{"formula": "amorphous InGaZnO_x (In/Ga/Zn molar ratio 2/3/1)", "case": "Zn atom (bonded to 4 O; 3.39 Å from the defect) at interstitial H (charge -1; as H on metal; nearest metals Ga at 1.6 Å, In at 1.9 Å, Ga at 2.9 Å, In at 3.3 Å and Ga at 3.4 Å)", "xc": "r2SCAN meta-GGA", "remark": "not checked against measurements; a learned potential made the glass; usually not the lowest form at this charge; includes a lasting rearrangement of the glass; without the cell's charged background, about 0.2 eV higher per unit of positive charge; with the core hole its sign may differ", "initial-state Zn 1s core-level shift (CLS) from the mean Zn binding energy in the defect-free film [eV]": 0.05, "initial-state Zn 1s core-level binding energy shift relative to the same atom in the defect-free structure [eV]": -0.02}
{"formula": "amorphous In-Ga-Zn oxide (In:Ga:Zn = 2:1:3)", "case": "Zn atom (bonded to 5 O; to 4 O without the defect; 2.84 Å from the defect) at interstitial H (charge -1; as a hydroxyl; nearest metals Zn at 2.3 Å, Zn at 2.3 Å, Zn at 2.5 Å, Zn at 2.6 Å and Zn at 2.8 Å)", "xc": "r2SCAN meta-GGA", "remark": "not checked against measurements; a learned potential made the glass; metals trap two of the electrons, and in HSE06 such forms are almost never as stable as charge +1; includes a lasting rearrangement of the glass; without the cell's charged background, about 0.2 eV higher per unit of positive charge; with the core hole its sign may differ", "initial-state Zn 1s core-level shift (CLS) from the mean Zn binding energy in the defect-free film [eV]": 0.01, "initial-state Zn 1s core-level binding energy shift relative to the same atom in the defect-free structure [eV]": -0.26}
{"formula": "amorphous oxide of Ga and Zn in the atomic ratio 1:5", "case": "Zn atom (neighbours O at 1.86, 1.98, 2.05 and 2.12 Å; nearest metal Ga at 2.50 Å; 2.67 Å from the defect) at an O vacancy (charge +2; the missing O was bonded to 1 Ga and 2 Zn; nearest metals Zn at 2.0 Å, Zn at 2.7 Å, Ga at 2.7 Å, Zn at 2.8 Å and Zn at 3.0 Å)", "xc": "r2SCAN meta-GGA", "remark": "not checked against measurements; a learned potential made the glass; includes a lasting rearrangement of the glass; without the cell's charged background, about 0.2 eV higher per unit of positive charge; with the core hole its sign may differ", "initial-state Zn 1s core-level shift (CLS) from the mean Zn binding energy in the defect-free film [eV]": 0.65, "initial-state Zn 1s core-level binding energy shift relative to the same atom in the defect-free structure [eV]": 0.85}
{"formula": "amorphous InGaZnO4 of low density (5.53 g/cm³)", "case": "Zn atom (bonded to 4 O; 2.33 Å from the defect) at interstitial H (charge +1; as a hydroxyl; nearest metals Ga at 2.3 Å, Zn at 2.3 Å, Zn at 2.7 Å, Ga at 2.8 Å and In at 3.0 Å)", "xc": "r2SCAN meta-GGA", "remark": "not checked against measurements; a learned potential made the glass; without the cell's charged background, about 0.2 eV higher per unit of positive charge; with the core hole its sign may differ", "initial-state Zn 1s core-level shift (CLS) from the mean Zn binding energy in the defect-free film [eV]": 0.39, "initial-state Zn 1s core-level binding energy shift relative to the same atom in the defect-free structure [eV]": 0.01}
{"formula": "amorphous InGaZnO_x (In/Ga/Zn molar ratio 2/1/1)", "case": "Zn atom (bonded to 4 O; 2.91 Å from the defect) at interstitial H (charge +1; as a hydroxyl; nearest metals Zn at 2.5 Å, In at 2.6 Å, Zn at 2.7 Å, Ga at 2.9 Å and Zn at 2.9 Å)", "xc": "r2SCAN meta-GGA", "remark": "not checked against measurements; a learned potential made the glass; includes a lasting rearrangement of the glass; without the cell's charged background, about 0.2 eV higher per unit of positive charge; with the core hole its sign may differ", "initial-state Zn 1s core-level shift (CLS) from the mean Zn binding energy in the defect-free film [eV]": 0.14, "initial-state Zn 1s core-level binding energy shift relative to the same atom in the defect-free structure [eV]": -0.02}
{"formula": "amorphous Ga-Zn oxide (Ga:Zn = 2:1)", "case": "Zn atom (bonded to 4 O; 3.78 Å from the defect) at interstitial H (charge -1; as H on metal; nearest metals Ga at 1.6 Å, Ga at 3.3 Å, Ga at 3.4 Å, Ga at 3.5 Å and Ga at 3.5 Å)", "xc": "r2SCAN meta-GGA", "remark": "not checked against measurements; a learned potential made the glass; usually not the lowest form at this charge; without the cell's charged background, about 0.2 eV higher per unit of positive charge; with the core hole its sign may differ", "initial-state Zn 1s core-level shift (CLS) from the mean Zn binding energy in the defect-free film [eV]": 0.17, "initial-state Zn 1s core-level binding energy shift relative to the same atom in the defect-free structure [eV]": 0.04}
{"formula": "amorphous oxide of Ga and Zn in the atomic ratio 1:2", "case": "Zn atom (bonded to 4 O; 3.01 Å from the defect) at interstitial H (charge -1; as H on metal; nearest metals Zn at 1.6 Å, Ga at 2.9 Å, Zn at 3.0 Å, Zn at 3.2 Å and Ga at 3.4 Å)", "xc": "r2SCAN meta-GGA", "remark": "not checked against measurements; a learned potential made the glass; usually not the lowest form at this charge; without the cell's charged background, about 0.2 eV higher per unit of positive charge; with the core hole its sign may differ", "initial-state Zn 1s core-level shift (CLS) from the mean Zn binding energy in the defect-free film [eV]": -0.32, "initial-state Zn 1s core-level binding energy shift relative to the same atom in the defect-free structure [eV]": -0.13}
{"formula": "amorphous In-Zn oxide (In:Zn = 1:3)", "case": "Zn atom (bonded to 4 O; 3.63 Å from the defect) at an O vacancy holding one H (charge -1; as H on metal; the missing O was bonded to 1 In and 3 Zn; nearest metals In at 1.7 Å, Zn at 1.9 Å, Zn at 2.0 Å, Zn at 2.2 Å and Zn at 3.1 Å)", "xc": "r2SCAN meta-GGA", "remark": "not checked against measurements; a learned potential made the glass; it may ionize in a larger cell; metals trap two of the electrons, and in HSE06 such forms are almost never as stable as charge +1; without the cell's charged background, about 0.2 eV higher per unit of positive charge; with the core hole its sign may differ", "initial-state Zn 1s core-level shift (CLS) from the mean Zn binding energy in the defect-free film [eV]": -0.17, "initial-state Zn 1s core-level binding energy shift relative to the same atom in the defect-free structure [eV]": -0.06}